Simulation summary

We ran r2SCAN-D4/SMD//B3LYP-D4 on the aqueous cleavage of the Si-O bond of Si(CH3)(OH)2-OSiH3 (a cluster model of a low-k organosilicate) by H3PO4 (4 further explicit waters, etchant at 1 mol/L, associative path) (remark: this method missed its lab check) and found that its Gibbs free energy barrier at 25 °C (largest rise from the reactants or any preceding minimum) is 67.2 kJ mol⁻¹ and its log10 of the reaction rate per bond in 1/s from the Eyring equation at 25 °C with 1 M etchant is 1.0. We ran r2SCAN molecular dynamics on the recoil ejection of Br from the surface of hydroxylated monoclinic HfO2(001), with 7.6 bridging OH per nm², then modified (OH replaced by Br: 3.8 per nm²) (outward normal impulse on the bromine atom, bound to the surface via 2 hafnium neighbors and recessed 0.87 Å from the highest atom, 1.06 nm² simulation cell at 0 K) (remark: not checked against measurements; the fragment may still share charge with the slab where its flight was stopped) and found that its E<sub>th</sub> for recoil ejection is 6.14 eV and its threshold recoil energy normalized to the frozen-atom removal energy is 1.13. When the loss of one H atom from adsorbed CH<sub>3</sub>CH<sub>2</sub>I to the Rh(111) surface, leaving CH<sub>3</sub>CHI* and H*, at a PF<sub>3</sub> precoverage of 3.0 per nm² (supercell area of 1.01 nm²) is calculated with rev-vdW-DF2 (remark: this method missed its lab check on clean surfaces' barriers; the barrier may be too high, as the path starts above the reactants' lowest state; any barrier to entering the layer is left out; only an estimate, as no saddle converged; a reactant or product has no intact minimum; further bonds break past the saddle), the E<sub>a</sub>,app (from the gas-phase reactant) is -0.62 eV. We ran r2SCAN meta-GGA on an O atom (bonded to 2 In and 1 Ga; 2.87 Å from the defect) at an O vacancy with two H 3.5 and 4.1 Å away (charge 0; as two H on metals; the missing O was bonded to 1 In and 2 Ga; the metals nearest to the vacant site are Ga at 2.0 Å, In at 2.0 Å, Ga at 2.3 Å, In at 3.0 Å and In at 3.5 Å) in indium gallium oxide (amorphous, 1 In per 2 Ga) (remark: not checked against measurements; a learned potential made the glass; with the core hole its sign may differ) and found that its O 1s binding energy shift in the initial-state approximation, relative to the O mean in the pristine film is -0.57 eV and its initial-state oxygen 1s core-electron binding energy minus that of the same atom without the defect is -0.04 eV. When the Mg<sub>Al</sub>–Ti<sub>Al</sub> pair in wurtzite AlN (charge +1, spin 1/2, about Cs symmetry, nucleus: N with 4 Al at 1.89 to 1.90 Å, 2.91 Å from the atom with the most spin) is calculated with HSE06 hybrid DFT, the integrated p spin density inside the atomic PAW sphere is 0.045 electrons. We ran HSE06 on r2SCAN geometries on a Ga atom (bonded to 4 O at 1.81 to 1.88 Å) (the lower in coupling of 2 such) in amorphous In-Ga-Zn oxide (In:Ga:Zn = 1:4:1) (defect-free, quenched sample 4) (remark: such values missed their lab check; a learned potential made the glass) and found that its ⁷¹Ga NMR quadrupolar coupling parameter C_Q is 17.0 MHz. We ran rev-vdW-DF2 on Al-terminated Al<sub>3</sub>Ta(110) with 6.5 Al per nm² preadsorbed plus adsorbed atomic Ta (supercell area of 1.4 nm²) (remark: this method missed its lab check on clean surfaces; an adsorbed state may be short-lived) and found that its ΔE<sub>form</sub> vs. Ta(s) is 1.60 eV and its E<sub>ads</sub> − E<sub>ads</sub>(clean surface), positive if weaker is -0.60 eV. When the reaction O-H* + Ti(C5Me5)(OMe)3 → O-Ti(OMe)3* + C5Me5H (first ligand exchange) on hydroxylated anatase TiO<sub>2</sub>(001), OH_t density = 4.7 nm⁻² (t = terminal) (1.28 nm² supercell) is calculated with RPBE//r2SCAN+rVV10 (remark: r2SCAN+rVV10 missed its lab check on barriers; a barrierless path may exist; a lower path may exist), the ΔE‡ (from the adsorbed state) is 1.98 eV, the apparent activation energy (TS relative to the separated reactants) is 2.07 eV, the activation energy of the reverse reaction starting from the adsorbed products is 0.48 eV and the energetic span δE, max(E<sub>j</sub> − E<sub>i</sub>) with state j after state i, desorption included is 2.07 eV. We ran rev-vdW-DF2 on the dissociation of adsorbed Al(CH<sub>3</sub>)<sub>3</sub> into adsorbed Al(CH<sub>3</sub>)<sub>2</sub> and CH<sub>3</sub> on the Al/Rh-terminated RhAl(110) surface bearing 3.0 CH<sub>2</sub>CHCH<sub>2</sub> per nm² (supercell area of 1.01 nm²) (remark: the barrier may be too high, as the path starts above the reactants' lowest state; the saddle has no imaginary mode on a rigid slab; the layer rearranges into a higher form than its reference, and a lower one may exist) and found that its Al-C bond length in the transition state (breaking bond) is 3.26 Å, its net atomic Bader charges summed over the adsorbate in the transition state is -0.08 e and its ZPE correction to E<sub>a</sub>,fwd is -0.07 eV. We ran r2SCAN meta-GGA on C on As's site next to interstitial H in CuAu-I ordered InGaAs2 (space group P-4m2) (In and Ga in alternate (001) planes (the real alloy is mostly random), charge 0, Cs symmetry, local vibrational mode: the 2nd highest of 6, a bend or wag of H across its bond to C) (remark: the structure may be metastable in r2SCAN) and found that its mode kinetic energy fraction on the defect H is 0.86, its mode kinetic energy fraction on the defect C is 0.13 and its vibration angle of the defect's H atom with respect to the c-axis is 39 deg. We ran RPBE on r2SCAN geometries on B substituted at the Ru position in non-crystalline Ru<sub>50</sub>Ti<sub>50</sub> (arithmetic mean over sites) (remark: the same calculation in r2SCAN missed its lab check; a learned potential made the glass; only 1 site gave a value; sites were chosen for an easy hop of the host's atom) and found that its ΔE<sub>a</sub> vs Ru self-diffusion, vacancy hop (barrier difference − binding) is 0.19 eV. When the Ga<sub>Si</sub>–Te<sub>Si</sub> pair in diamond cubic Si (space group Fd-3m) (most stable geometry for each charge state) is calculated with r2SCAN meta-GGA, the (1+/0) donor level above the valence band is 0.74 eV, the ∂(ε(+1/0) − E<sub>VBM</sub>)/∂P is -11 meV/GPa and the d[E<sub>C</sub> − ε(+1/0)]/dP is -7 meV/GPa. We ran PBEsol on r2SCAN+rVV10 geometries on a freestanding Hf<sub>0.5</sub>Zr<sub>0.5</sub>O<sub>2</sub> membrane with (112) faces and 8 cation layers, derived from the tetragonal P42/nmc polymorph (cations ordered in alternating Hf and Zr planes, 2 H<sub>2</sub>O added to each face of the 37 Å² surface cell, Miller indices for a 3.6 × 3.6 × 5.2 Å cell) (remark: not checked against measurements; it may have no barrier to the lower form; sensitive to the arrangement of H; only metastable) and found that its absolute difference in E<sub>vac</sub> between the top and bottom surfaces is 0.42 eV. When the antipolar o-phase of Hf<sub>0.5</sub>Zr<sub>0.5</sub>O<sub>2</sub> with space group P 2_1/b 2_1/c 2_1/a (Pbca) (in-plane cell vectors of the polar phase's (011) plane scaled by -2% biaxial strain, own orientation of lowest energy, one special quasi-random Hf<sub>16</sub>Zr<sub>16</sub>O<sub>64</sub> cell) is calculated with r2SCAN+rVV10 (remark: not checked against measurements), the total energy relative to the ferroelectric orthorhombic (Pca2_1) film is -20.5 meV per formula unit. When an extra P atom in amorphous Ru50Zr50 (relaxed from the largest voids, mean over sites) is calculated with r2SCAN meta-GGA (remark: a learned potential made the glass), the net atomic charge of P at its resting site from Bader analysis is -1.25 e, the Bader volume of P at its equilibrium site is 18.2 Å^3, the P magmom, relaxed site is 0 μB and the relaxed NN distance around P is 2.30 Å. When an In atom (neighbours O at 2.05, 2.06, 2.11, 2.15 and 2.30 Å; nearest metal In at 3.30 Å; 3.4 Å from the defect) at interstitial H (charge +1; as a hydroxyl; nearest metals Ga at 2.4 Å, In at 2.6 Å, In at 2.8 Å, In at 2.9 Å and Zn at 3.2 Å) in amorphous multicomponent oxide with In, Ga and Zn cations in a mole ratio of 10:1:1 is calculated with LAK on r2SCAN geometries (remark: such values missed their lab check, which had only other elements; a learned potential made the glass; includes a lasting rearrangement of the glass; the sign means little, as η is near 1), the nuclear quadrupole interaction constant C_Q(¹¹⁵In) is 241 MHz and the EFG tensor asymmetry is 0.99. We ran HSE06 hybrid DFT on (Al, V) co-doped monoclinic HfO<sub>2</sub> (P21/c) with 9.38% Al and 9.38% V on the cation sites (no applied stress, one SQS realization with cell contents Hf<sub>26</sub>Al<sub>3</sub>V<sub>3</sub>O<sub>64</sub>) (remark: not checked against measurements) and found that its average high-frequency dielectric constant ε<sub>∞</sub> is 4.37. When the etch step (*Ge)2GeI2 + I(g) → (*Ge)GeI3 + *Ge• (I• breaking the Ge-Ge back bond; once the site has reacted with 1 HI) on Ge(111) covered by 1 ML H (one per top Ge atom) (1.25 nm² supercell) is calculated with r2SCAN+rVV10 (remark: its electronic state is in doubt), the r(Ge–I) for the newly formed bond, product is 2.58 Å. We ran HISS on the Ir<sub>Zr</sub> defect in monoclinic ZrO<sub>2</sub> (space group P2<sub>1</sub>/c) (net magnetization 1 μB (q = -4), 0 μB (q = -5)) (remark: it has rearranged away from the named sites; one charge is never the lowest (negative U); such values missed their lab check) and found that its Franck–Condon relaxation energy in charge state -4 after a vertical transition from charge state -5 is 1.10 eV, its S<sub>HR</sub> in charge state -4, from the geometry of charge state -5 is 36, its effective phonon energy at charge -4, -4/-5 configuration coordinate is 25 meV, its Franck–Condon relaxation energy in charge state -5 after a vertical transition from charge state -4 is 1.04 eV, its S<sub>HR</sub> in charge state -5, from the geometry of charge state -4 is 34 and its effective phonon energy at charge -5, -4/-5 configuration coordinate is 25 meV. We ran HSE06 on r2SCAN geometries on a Zn atom (bonded to 5 O at 1.96 to 2.28 Å) in amorphous In-Ga-Zn oxide (In:Ga:Zn = 1:3:6) (defect-free, quenched sample 6) (remark: such values missed their lab check; a learned potential made the glass; the sign means little, as η is near 1) and found that its ⁶⁷Zn NQCC (C_Q) is 16.0 MHz. We ran ωB97M-V/SMD//B3LYP-D4 on the first intermediate in the aqueous cleavage of the Si-N bond of SiF3-N(CH3)SiH3 (a cluster model of SiCN) by acid hydrolysis with H3O⁺ (3 further explicit waters, etchant at 1 mol/L, associative path; at this point: adduct) and found that its Si-N Wiberg bond order (bond to the leaving group) is 0.73, its net atomic charge of the silicon centre from intrinsic atomic orbitals is 1.99 e, its intrinsic atomic orbital (IAO) charge of the departing nitrogen is -1.02 e and its Si-O WBO (newly formed bond) is 0.35. We ran HSE06 hybrid DFT on O on Sb's site in Al8SbAs7 (space group F-43m) (an ordered alloy) (remark: a charge may not be stable; this method missed its lab check on levels) and found that its free-to-bound emission linewidth at 300 K (hole capture in charge state 0) is 0.39 eV. When Ge on Al's site next to Hf on Al's site in α-Al2O3 (space group R-3c) (charge +1, spin 1/2, about C3 symmetry, nucleus: Al with 6 O at 1.81 to 2.03 Å, 3.77 Å from the atom with the most spin, mean of 3 alike) is calculated with HSE06 hybrid DFT (remark: this charge is never the stable one; the isotropic part lacks core polarization), the smallest-magnitude principal component of A(²⁷Al) is 6.50 MHz, the aluminum-27 A-tensor principal value ranked second by magnitude is 6.92 MHz and the largest-magnitude principal value of the ²⁷Al hyperfine tensor is 9.42 MHz. When an O atom (neighbours Ga at 1.96 Å (which has 4 O), Zn at 2.02 Å (4 O), Ga at 2.07 Å (4 O), Zn at 2.10 Å (4 O); 2.48 Å from the defect) at an O vacancy (charge +2; the missing O was bonded to 1 Ga and 3 Zn; nearest metals Ga at 2.1 Å, Zn at 2.3 Å, Zn at 2.4 Å, Zn at 2.5 Å and Zn at 3.2 Å) in amorphous Ga-Zn oxide (Ga:Zn = 1:2) is calculated with HSE06 ΔSCF on r2SCAN geometries (remark: not checked against measurements; a learned potential made the glass; without the cell's charged background, about 0.2 eV higher per unit of positive charge), the O 1s chemical shift in binding energy, referenced to the average of all O sites in the defect-free film is 0.95 eV. When Sc on Ga's site next to interstitial N in wurtzite GaN (space group P63mc) (charge +1, spin 1, about Cs symmetry) is calculated with PBEsol on HSE06 geometries (remark: such values missed their lab check; not corrected for spin contamination; values under 150 MHz may be the supercell's), the spin-spin contribution to the zero-field splitting D is 14809 MHz and the magnitude of the transverse zero-field splitting from dipolar spin-spin coupling alone is 53 MHz. We ran r2SCAN meta-GGA on a Ga atom (bonded to 4 O; 2.58 Å from the defect) at interstitial H (charge +1; as a hydroxyl; nearest metals Zn at 2.4 Å, Ga at 2.4 Å, Ga at 2.6 Å, Zn at 2.6 Å and Ga at 2.8 Å) in gallium zinc oxide (amorphous, 2 Ga per 1 Zn) (remark: not checked against measurements; a learned potential made the glass; includes a lasting rearrangement of the glass; without the cell's charged background, about 0.2 eV higher per unit of positive charge; with the core hole its sign may differ) and found that its Ga 1s binding energy shift in the initial-state approximation, relative to the Ga mean in the pristine film is 0.02 eV and its initial-state gallium 1s core-electron binding energy minus that of the same atom without the defect is -0.12 eV. We ran ωB97M-V/C-PCM//B3LYP-D4 on the reaction H<sub>2</sub>O<sub>2</sub> + Ta(O)(OH)<sub>2</sub>(NHTa(O)(OH)<sub>2</sub>) → Ta(O)(OH)<sub>2</sub>(NH<sub>2</sub>) + Ta(O)(OH)<sub>2</sub>(OOH) in aqueous solution (1 M in pure H2O, no dissociation, no explicit solvent waters) (remark: checked against only a few measurements) and found that its change in Gibbs energy on reaction at 25 °C is -33.6 kJ mol⁻¹. When the recoil ejection of O from the surface of initially bare TiN(100), then modified (added O: 22.4 per nm²) (kick along the outward normal to the O atom, which has 2 O-Ti bonds to the surface and is outermost, 0.71 nm² cell at 0 K, one trajectory after a recoil of 9.905 eV) is calculated with r2SCAN molecular dynamics, the strongest attractive force pulling the oxygen atom back towards the surface is 6.57 eV/Å, the vertical rise Δz of O at maximum force is 0.71 Å, the ejection angle from the surface normal as the O clears the surface is 4 deg, the kinetic energy of the outgoing oxygen atom transverse to the surface normal as it comes free is 0.00 eV, the kinetic energy of the substrate when O clears the surface is 0.49 eV and the maximum atomic displacement in the slab as the O atom clears the surface is 0.31 Å. We ran r2SCAN meta-GGA on antipolar o-HfO<sub>2</sub> (Pbca) with Ti substituted at 12.5% of the cation sites (in-plane cell vectors of the polar phase's (001) plane scaled by 0% biaxial strain, own orientation of lowest energy, one special quasi-random Hf<sub>28</sub>Ti<sub>4</sub>O<sub>64</sub> cell) (remark: not checked against measurements) and found that its minimum pseudocubic lattice parameter is 4.990 Å, its length of the middle pseudocubic axis is 5.013 Å and its maximum pseudocubic lattice parameter is 5.239 Å. When Ga on Si's site next to interstitial Cu in alpha-quartz SiO2 (space group P3221) (charge -1, spin 1/2, about C1 symmetry, nucleus: Si with 4 O at 1.64 to 1.72 Å and 1 Cu at 2.34 Å, 2.34 Å from the atom with the most spin) is calculated with PBEsol on HSE06 geometries (remark: this charge is never the stable one), the integrated spin magnetization in the atom's Voronoi volume is 0.159 electrons. We ran rev-vdW-DF2//r2SCAN+rVV10 on the reaction O-H* + AlMe2(OiPr) → O-AlMe(OiPr)* + CH4 (first ligand exchange) on hydroxylated wurtzite ZnO(0001) with 5.6 bridging OH/nm² (1.08 nm² supercell) (remark: not checked against measurements; the polar slab has an unscreened field) and found that its reactant adsorption energy (negative if bound) is -2.66 eV, its ΔE<sub>rxn</sub> from the separated reactants to the separated products is -3.21 eV, its best-site reaction energy including product desorption, from separated reactants to separated products (best of the sites found) is -3.61 eV, its energy of the adsorbed products relative to the separated reactants, before desorption is -3.42 eV and its E<sub>des</sub> (product) is 0.21 eV. We ran TASK on r2SCAN geometries on wurtzite CdSe (P63mc) with Br on 2.78% of the Se sites (4.9×10²⁰ cm⁻³) (periodic array of neutral dopants, at the undoped r2SCAN+rVV10 lattice, no spin-orbit coupling) (remark: not checked against measurements) and found that its Fermi energy referenced to the CBM (RBA, dopant-free host, same electron density) is 0.955 eV and its density of states at E<sub>F</sub> with the host bands unperturbed and E<sub>F</sub> shifted to give the same electron concentration is 1.1e+21 per eV per cm³.